Computed values

At the transition-state theory on HSE06-D3(BJ)//r2SCAN+rVV10 level, the etch step (*O)SiF3 + H2O(g) → *OH + SiF3(OH)(g) (H2O breaking the last Si-O back bond; once the site has reacted with 1 HF) on F-covered SiO₂(0001) (α-quartz, 9.7 F/nm²) (1.44 nm² cell) (remark: r2SCAN+rVV10 missed its lab check on barriers) shows a log10 of the rate of crossing the barrier in s⁻¹ (from the gas at 1 Torr, per free site, 25 °C) of -13.1, a log10 of the rate of crossing the barrier in s⁻¹ (from the gas at 1 Torr, per free site, 250 °C) of -6.9, a log10 of the rate of crossing the barrier in s⁻¹ (from the gas at 1 Torr, per free site, 600 °C) of -3.4, a log10 of the rate constant of crossing the barrier in s⁻¹ (from the adsorbed state, 25 °C) of -7.2 and a log10 of the rate constant of crossing the barrier in s⁻¹ (from the adsorbed state, 250 °C) of 0.5.